Simulation summary

Ba2Co2As2N in P-1 by r2SCAN → average Bader volume of Ba 26.0 Å^3, average Bader volume of Co 13.8 Å^3, average Bader volume of As 27.8 Å^3, average Bader volume of N 14.0 Å^3
Cr5O10P2 in #2 by r²SCAN+U → m_e* at 15° from a 9.0 mₑ, electron effective mass m* along a direction tilted 21° from the reciprocal axis b* 21 mₑ, effective electron mass at 15° to the [11−1] direction 37 mₑ
Cs2GeP4O13 in #2 by r2SCAN → splitting of the top two valence bands 0.00 eV
Ba3GaSb2O9 in P-3m1 by r2SCAN → density of states at the Fermi level 0.050 per eV per atom
BiPtBa in #187 by r²SCAN+rVV10 → absorption cross section per particle volume (C_abs/V) for a small sphere immersed in water, 400 to 700 nm 22 μm²/μm³, absorption cross section per particle volume (C_abs/V) for a small sphere immersed in water, 700 to 1350 nm 4.1 μm²/μm³
Sn2CuBa in #63 by r2SCAN → reflectivity at 450 nm 56 %, reflectivity at 550 nm 51 %, reflectivity at 633 nm 50 %, reflectivity at 650 nm 50 %
C9H14N2O2S in #2 by r²SCAN+rVV10 shifted to the HSE06 gap → optical absorption edge at 1 μm⁻¹ (direct transitions only) 3.67 eV, calculated E_onset − E_g 0.09 eV, optical absorption edge at 10 μm⁻¹ (direct transitions only) 3.68 eV, direct absorption coefficient at 589 nm 0.00 per μm, limiting efficiency of a 0.5-micrometre-thick solar cell based on the direct absorption spectrum 0.6 %
Ga6Pd5 in #71 by r2SCAN → n(Pd 4d) per atom summed over filled states 9.3, E_F-referenced center of mass of the occupied Pd 4d partial DOS -3.79 eV, n(Ga 4s) per atom summed over filled states 1.1, E_F-referenced center of mass of the occupied Ga 4s partial DOS -7.16 eV, n(Ga 4p) per atom summed over filled states 2.0, E_F-referenced center of mass of the occupied Ga 4p partial DOS -4.17 eV
LaTiIr2Zn in I-4m2 by r2SCAN → magnitude of e²qQ/h at the Ti site 4.50 MHz, highest Ti NQR frequency 0.964 MHz, zinc electric field gradient (V_zz) 0.96 ×10²¹ V/m², η_Q(Zn) 0.00, magnitude of e²qQ/h at the Zn site 2.84 MHz, highest Zn NQR frequency 0.853 MHz
Te4O9 in #148 by r²SCAN+rVV10 → rate of change of the band gap with pressure -17.8 meV/GPa, calculated bandgap volume deformation potential α_V 0.79 eV, calculated a_V (lowest direct gap) 0.71 eV, bulk modulus 44.2 GPa
IrMnCaP2 in #119 by r2SCAN → modulus of rigidity (G) 65.7 GPa, E-modulus 164 GPa, Poisson's ratio ν 0.25, density ρ 7.27 g cm⁻³, bulk modulus 109 GPa, universal anisotropic index 0.34
Cu5Pd6Fe in #65 by r2SCAN → shortest Fe–Pd distance 2.57 Å, shortest Pd–Cu distance 2.58 Å